Calculated properties

crystal, case, theory, remark, standard Gibbs energy change at 25 °C [kJ/mol]
"aqueous conversion of [Ni(C6H12NO4)(H2O)2]⁺ (octahedral, triplet, ligand bound by 2 alcohol OH, 1 amine N and 1 carboxyl O, protonated at coordinated alcohol O ×2) to [Ni(C6H12NO4)(H2O)3]⁺ (octahedral, triplet, ligand bound by 1 alcohol OH, 1 amine N and 1 carboxyl O, protonated at alcohol O and coordinated alcohol O)", "balanced by liquid water; ligand, in any protonation state: bicinate", r²SCAN-D4/SMD//B3LYP-D4 with no outer waters, not checked against measurements, 5.5
"aqueous conversion of [HfF(H2O)7]³⁺ (dodecahedral, singlet) to [HfF(H2O)8]³⁺ (tricapped trigonal prismatic, singlet)", stoichiometry completed with H₂O(l), ωB97M-V/SMD//B3LYP-D4 with no outer waters, not checked against measurements, 23.5
"aqueous conversion of [Mo(OH)5(H2O)]⁻ (distorted octahedral, triplet) to [Mo(OH)5]⁻ (trigonal bipyramidal, triplet)", stoichiometry completed with H₂O(l), LC-ωPBE-D3(BJ)/SMD//B3LYP-D4 with no outer waters, not checked against measurements, -15.7
"aqueous conversion of [Ce(O2)(H2O)6]²⁺ (distorted dodecahedral, singlet, ligand bound by 2 O) to [Ce(O2)(H2O)5]²⁺ (pentagonal bipyramidal, singlet, ligand bound by 2 O)", "balanced by liquid water; ligand, in any protonation state: peroxide", LC-ωPBE-D3(BJ)/SMD//B3LYP-D4 with no outer waters, not checked against measurements; a structure keeps a stray imaginary mode, 6.8
"aqueous conversion of [Bi(NH3)(OH)(H2O)5]²⁺ (distorted pentagonal bipyramidal, singlet) to [Bi(NH3)(OH)(H2O)4]²⁺ (pentagonal pyramidal, singlet)", stoichiometry completed with H₂O(l), ωB97M-V/SMD//B3LYP-D4 with no outer waters, not checked against measurements, -6.6
"aqueous conversion of [Sr(NO3)(H2O)8]⁺ (capped square antiprismatic, singlet, ligand bound by 1 O) to [Sr(NO3)(H2O)7]⁺ (tricapped trigonal prismatic, singlet, ligand bound by 2 O)", "balanced by liquid water; ligand, in any protonation state: nitrate", PBE0-D3(BJ)/SMD//B3LYP-D4 with no outer waters, not checked against measurements, -14.8
"aqueous conversion of [CaF(H2O)7]⁺ (square antiprismatic, singlet) to [CaF(H2O)6]⁺ (capped trigonal prismatic, singlet)", stoichiometry completed with H₂O(l), ωB97M-V/SMD//B3LYP-D4 with 12 explicit outer waters and a learned potential's vibrations, not checked against measurements; unsure by about 10 kJ/mol, 0.0
"aqueous conversion of [TiO(H3SiO4)(OH)2]⁻ (tetrahedral, singlet, ligand bound by 1 O, protonated at O ×3) to [Ti(H3SiO4)(OH)4(H2O)]⁻ (octahedral, singlet, ligand bound by 1 O, protonated at O ×3)", "balanced by liquid water; ligand, in any protonation state: silicate", ωB97M-V/SMD//B3LYP-D4 with 12 explicit outer waters and a learned potential's vibrations, not checked against measurements; unsure by about 10 kJ/mol, 19.0
"the aqueous conversion of [GaF2(OH)(H2O)3] (octahedral, singlet) to [GaF2(OH)(H2O)2] (trigonal bipyramidal, singlet)", balanced by liquid water, ωB97M-V/SMD//B3LYP-D4 with no outer waters, not checked against measurements, -8.5
"the aqueous conversion of [Zr(C2H3O2)(OH)4(H2O)]⁻ (distorted octahedral, singlet, ligand bound by 1 carboxyl O) to [Zr(C2H3O2)(OH)4]⁻ (octahedral, singlet, ligand bound by 2 carboxyl O)", "balanced by liquid water; ligand, in any protonation state: acetate", LC-ωPBE-D3(BJ)/SMD//B3LYP-D4 with no outer waters, not checked against measurements, -0.9
"aqueous conversion of [In(C6H8N3O2)(H2O)3]²⁺ (octahedral, singlet, ligand bound by 1 amine N, 1 carboxyl O and 1 ring N, protonated at ring N) to [In(C6H8N3O2)(H2O)4]²⁺ (pentagonal bipyramidal, singlet, ligand bound by 1 amine N, 1 carboxyl O and 1 ring N, protonated at ring N)", "balanced by liquid water; ligand, in any protonation state: L-histidinate", ωB97M-V/SMD//B3LYP-D4 with 12 explicit outer waters and a learned potential's vibrations, not checked against measurements; unsure by about 10 kJ/mol; a structure keeps a stray imaginary mode, 11.0
"aqueous conversion of [Ni(C2HO4)(H2O)5]⁺ (octahedral, triplet, ligand bound by 1 carboxyl O, protonated at carboxyl O) to [Ni(C2HO4)(H2O)4]⁺ (octahedral, triplet, ligand bound by 2 carboxyl O, protonated at carboxyl O)", "balanced by liquid water; ligand, in any protonation state: oxalate", LC-ωPBE-D3(BJ)/SMD//B3LYP-D4 with no outer waters, not checked against measurements, -5.3